Simulation summary

Ni2CaSiAs (space group I4mm), neutral Ni vacancy (V_Ni), 25-atom supercell; DFT (LDA); density of states within about 0.4 eV of the Fermi energy 0.603 states/eV per atom
TiFe2Al5 (space group I4/mmm), Ge substituting for Al (13-fold site), 1 in 20; DFT-r2SCAN (remark: doubtful: the cells may differ in a second way, such as a distortion that only some of them made, so their differences needn't come from the stated change); density of states within about 0.4 eV of the Fermi energy 0.479 states/eV per atom; spin polarization near the Fermi level -41.20 %; net spin magnetisation per cell 16.39 μ_B; maximum local spin moment 2.482 μ_B
PtNiRh6 (space group Cmmm); DFT-HSE06; density of states within about 0.4 eV of the Fermi energy 0.747 states/eV per atom; spin polarization near the Fermi level 5.51 %; maximum local spin moment 1.433 μ_B
Al4N2PAs (space group P3m1), neutral N vacancy (V_N) (site 2 of 2), 32-atom supercell; PBEsol+D3(BJ)+SOC; density of states within about 0.4 eV of the Fermi energy 0.138 states/eV per atom
ordered Hf0.4Zr0.6N (space group I4/mmm); r²SCAN+SOC; density of states within about 0.4 eV of the Fermi energy 0.308 states/eV per atom
V2Ru3Ir3 (space group P-6m2), neutral V-on-Ru antisite, 24-atom cell; mBEEF; density of states within about 0.4 eV of the Fermi energy 0.807 states/eV per atom
Ni4ZrHf2Ge2Si2 (space group Imm2); DFT-r2SCAN; density of states within about 0.4 eV of the Fermi energy 0.358 states/eV per atom; arithmetic mean of the Voigt and Reuss shear moduli 110.2 GPa; E_VRH 273.8 GPa; mixing enthalpy with respect to Immm Zr3Ni4Ge2Si2 and Immm Hf3Ni4Ge2Si2 6.841 meV/atom; νH 0.242; longitudinal wave speed cL in a polycrystal 5.897 km/s
Pd4Pt2GeSi2 (space group P1), neutral Ge-on-Si antisite (Ge_Si) (site 2 of 2), 27-atom supercell; r²SCAN+D3(BJ)+SOC; density of states within about 0.4 eV of the Fermi energy 0.212 states/eV per atom
FeSr3N3 (space group P63/m), Y substitutional on Sr (Y_Sr), 1-in-12 replacement; DFT-PBEsol; density of states within about 0.4 eV of the Fermi energy 0.441 states/eV per atom; spin polarization near the Fermi level 4.10 %; net spin magnetisation per cell 0.534 μ_B; maximum local spin moment 1.791 μ_B
Mo2Ti3HfC4N2 (space group C2); DFT-r2SCAN; density of states within about 0.4 eV of the Fermi energy 0.347 states/eV per atom
HfNiAl5 (space group P4/mmm), neutral Ni vacancy, 28-atom cell; DFT-r2SCAN; density of states within about 0.4 eV of the Fermi energy 0.348 states/eV per atom
W2C (space group Pbcn), P substituting for C, 1 in 8; DFT-PBEsol; density of states within about 0.4 eV of the Fermi energy 0.512 states/eV per atom